r2SCAN + Landauer transport gives interstitial O at the asymmetric 52.2° grain boundary (3 -4 0)/(2 -11 10) (Σ75) in CsCl-type NiAl (site ranked 1 of 141 from the most stable by a learned potential, 0.81 solute atoms per nm²) (remark: this method missed its lab check on pure metals' clean boundaries; may depend on the cell's size; may not be converged) an added area-specific resistance vs. the undoped boundary of 0.045 fΩ m², a specific resistance (resistance × area) of 0.768 fΩ m², a mean electron reflectivity seen from the (3 -4 0) grain of 43.9 %, a mean electron reflectivity seen from the (2 -11 10) grain of 44.4 % and an area-normalized Landauer conductance of 0.5752 ×10¹⁵ S/m².
HSE06 on r2SCAN geometries gives P on Si's site at the antiphase boundary on (110) in SiC (F-43m) (after in-plane rigid-body translation from the ideal configuration, in the +1 charge state) (remark: not checked against measurements; the reference site may not be converged) a segregation energy at the site closest to the fault plane (negative = bound) of -0.739 eV.
rev-vdW-DF2 predicts that CH3C(CH2)O adsorbed on Ru(0001) has a nearest surface Ru distance from adsorbate C of 2.22 Å, a nearest surface Ru distance from adsorbate O of 2.16 Å, a longest carbon-hydrogen bond length in the adsorbate of 1.14 Å, a longest carbon-carbon bond length in the adsorbate of 1.50 Å and an intra-adsorbate C–O bond length of 1.36 Å.
LC-ωPBE-D3(BJ)/SMD//B3LYP-D4 predicts that the aqueous cleavage of the Zr-N bond of ZrF3-NHZr(OH)3 (a cluster model of the oxidised surface of a nitride of Zr) by HF with H3O⁺ (3 further explicit waters, etchant at 1 mol/L, its parts already together, a path on which the metal first binds the new group) (remark: this method missed its lab check; the change with temperature is unreliable; the metal has fewer neighbors than in many solids, so may react far more easily than its film; the metal may hold too few waters; ωB97M-V's barriers on metals are below measured ones; forms with a further bridge, which can be much lower, were left out) has a log10(k_Eyring/s⁻¹) per bond at 80 °C with 1 mol/L pre-associated etchant of 3.0.
DD-PBE0 predicts that an interstitial N2 molecule in a-InGaZnO of composition In:Ga:Zn = 3:2:1 (next to a void, where at charge 0 it settles as molecular N2, both N atoms lacking metal bonds, Fermi level at the bottom of the conduction band, N2 gas as the reference state) (remark: a learned potential made the glass; not checked against measurements; without dispersion; one site in one model) has an E_f (q = 0) of 1.37 eV.
HSE predicts that Tc on Hf's site in monoclinic HfO2 (P21/c) (in its lowest form at each charge) (remark: the supercell may bias an open shell's anisotropy; not checked against measurements) has a min eig(Pij), elastic dipole tensor, q = +1, EF − E_VBM = 0 (positive for expansion) of -10.7 eV, a second-largest principal value of the elastic dipole tensor Pij at q = +1 with the Fermi level at the valence band edge (positive sign for expansion) of -7.8 eV and a largest elastic dipole eigenvalue at charge +1, Fermi energy at the valence-band maximum (positive if the lattice expands) of -5.5 eV.
harmonic transition-state theory on RPBE//rev-vdW-DF2 gives SiHF(ads) → SiH(ads) + F(ads) on hexagonal MoSi2(10-11) (Si termination) a log10(k1/s⁻¹), forward step, T = 200 °C of 8.0, a log10(k1/s⁻¹), forward step, T = 300 °C of 8.7, a log10(k1/s⁻¹), forward step, T = 400 °C of 9.2 and a log10 of the backward rate constant in site⁻¹ s⁻¹ at 300 °C and unit coverages of 7.3.
r²SCAN gives C on Si's site next to N on O's site in alpha-quartz SiO2 (P3221) (charge 0, C1 symmetry, local vibrational mode: the 3rd highest of 4, in a phonon gap) (remark: its lab check passed, but had no case like this; may lie within the host's longitudinal optical band) a Δω_harm (¹²C→¹³C at defect C) of -10.1 cm^-1 and a harmonic wavenumber shift Δν for ¹⁵N-for-¹⁴N substitution at the defect's nitrogen atom of -2.6 cm^-1.
r2SCAN+rVV10 gives layered hexagonal (held flat) AlN with Lu on 16.7% of the cation sites (clamped to the wurtzite phase's (0001) plane at +2% biaxial strain, one quasi-random Al40Lu8N48 cell) (remark: not checked against measurements) an energy relative to the wurtzite film of 250.1 meV per formula unit.
HSE predicts that Cr incorporated on the Ga sublattice (CrGa) in ZnGaInO4 (P2/m) (Ga and Zn ordered in rows, charge +1, spin 1, about Cs symmetry, nucleus: In with 6 O at 2.14 to 2.23 Å, 3.61 Å from the atom with the most spin, mean of 2 alike) (remark: the isotropic part lacks core polarization) has an isotropic part of the ¹¹⁵In hyperfine interaction of 15.1 MHz and an axial hyperfine parameter b for indium-115 (with A∥ = a + 2b) of 1.24 MHz.
LAK ΔSCF on r2SCAN geometries predicts that a metal with a share of the trapped electrons at interstitial H (charge -1; with two electrons trapped on metals) in amorphous multicomponent oxide with In, Ga and Zn cations in a mole ratio of 1:2:1 (remark: not checked against measurements; a learned potential made the glass; without the cell's charged background, about 0.2 eV higher per unit of positive charge; some sites may ionize in a larger cell; some sites include a lasting rearrangement of the glass; most sites are probably less stable than at charge +1) has a Zn 2p binding energy minus its mean value in the defect-free film (averaged over 4 Zn sites) of -0.32 eV, a lowest shift in Zn 2p core-electron binding energy (ΔCEBE) among 4 zinc sites, measured from the zinc mean in the defect-free film of -0.66 eV and an Eb(Zn 2p, highest of 4 Zn sites) − Eb(Zn 2p, defect-free film mean) of 0.12 eV.
optB88-vdW//r2SCAN+rVV10 gives the reaction Hf(MeCp)2Me(OMe) → Hf(MeCp)2(OMe)* + Me* (Hf(MeCp)2Me(OMe) = methoxo(methyl)bis(methylcyclopentadienyl)hafnium) at a full inhibitor layer of butanal (bound by butanal → C4H7O* + ½ H2; 4.0 per nm²) on W(110) (clean surface) (surface cell area 1.48 nm²) (remark: not checked against measurements; an unconfirmed saddle) a transition-state energy referenced to the reactants at infinite separation of 1.98 eV, an activation barrier from the adsorbed state of 2.93 eV and a transition-state energy difference between the inhibited and uninhibited surfaces (inhibited − uninhibited, each at its best site) of 4.39 eV.
PBE0-D3(BJ)//ωB97X-D3(BJ) gives the reactant complex of the gas-phase reaction Hf(CH3)2Cp2 + Si(O)(OSiH3)3 → Hf(CH2)(CH3)Cp2 + Si(OH)(OSiH3)3 (doublet; second reactant: a molecular model of a non-bridging oxygen, which is an Si-O radical; surface modeled: silica) (remark: not checked against measurements) a H(298 K) − ΣH(free reactants, 298 K) of -49.4 kJ/mol.
optB88-vdW//r2SCAN+rVV10 predicts that the reaction Hf(NMe2)4 → Hf(NMe2)3* + NMe2* (Hf(NMe2)4 = tetrakis(dimethylamido)hafnium) on Mo(110) (clean surface) (surface cell area 1.12 nm²) (remark: r2SCAN+rVV10 missed its lab check on barriers; a higher saddle may lie on the way) has an activation barrier from the adsorbed state of 0.50 eV and a transition-state energy referenced to the reactants at infinite separation of -2.76 eV.
RPBE//r2SCAN+rVV10 predicts that the etch step CH2F2(g) → CH2F (on 1 N) + F (on 1 Si) (CH2F2 breaking its C-F bond) on pristine β-Si3N4(0001) (cell area 1.50 nm²) (remark: not checked against measurements; the surface is metastable, as it has a lower form) has an initial-state adsorption energy Ead (negative for binding) of -0.27 eV and a ΔE (separated reactants → product) of -2.44 eV.
r2SCAN+rVV10 predicts that (tert-butyl)phosphine adsorbed on Si(110), with one H on each top Si atom (1.25 nm² cell) has a dipole moment change per cell upon adsorption (positive end outward = positive) of 0.23 e Å, an adsorption-energy ZPE correction of 0.01 eV and an adsorption entropy ΔS_ads at 250 °C and 1 bar, harmonic approximation of -148 J/(mol K).